Simulation summary

Formula	Symmetry	Case	observed	Functional	Remark	Result
Ti2Co3Al	No. 166	-	-	BEEF-vdW	-	volume per atom 12.9 Å³/atom
Co4Pd3Ni2	No. 12	-	-	PET-OMat-S (machine-learned potential)	-	E_f 0.04 eV/atom
La4PSe3	No. 139	-	-	PBEsol	-	DOS within ~0.2 eV of E_F 0.497 states/eV per atom; polycrystalline shear modulus in the Voigt-Reuss-Hill approximation 40.60 GPa; VRH-averaged elastic modulus E 103.8 GPa; elastic modulus C11 195.9 GPa; elastic modulus C12 20.03 GPa; elastic modulus C13 20.30 GPa
Ca3STe2	No. 164	-	-	HSE06	-	bulk elastic modulus 45 GPa
AgCNO	No. 58	-	-	PBEsol	-	electron band mass 0.81 m0
Al5WCo4	No. 123	-	-	PET-OMat-S (machine-learned potential)	without LO-TO splitting	ω_max(Γ) 413 cm-1
CsCoS2	No. 160	-	-	MACE-MPA-0 (machine-learned potential)	-	volume per atom 21.1 Å³/atom
gallium arsenide	No. 194	fixed AlAs cell	unstrained GaAs (zincblende, F-43m): band gap 1.43 eV	HSE06	-	calculated VBM–CBM gap 0.00 eV